Calculated properties

## GaRh3CaGe (P-6m2, #187)
DFT (r2SCAN) results
reflectance (450 nm): 51 %
reflectance (550 nm): 67 %
reflectance (633 nm): 64 %
reflectance (650 nm): 64 %

## Sn3Ca2O8 (C2/m, #12)
DFT (r2SCAN) results
formation energy: -2.34 eV per atom

## Bi3TiO7 (C2221)
DFT (r2SCAN) results
resistivity times mean free path along worst axis: 56.2 ×10⁻¹⁶ Ω m²
spin polarisation of current: -17 %

## Sn5Cu6Y3 (Immm, #71)
DFT (r2SCAN) results
elastic constant (C11): 169 GPa
elastic constant (C12): 73.5 GPa
elastic constant (C13): 58.6 GPa
elastic constant (C22): 139 GPa
elastic constant (C23): 59.2 GPa
elastic constant (C33): 158 GPa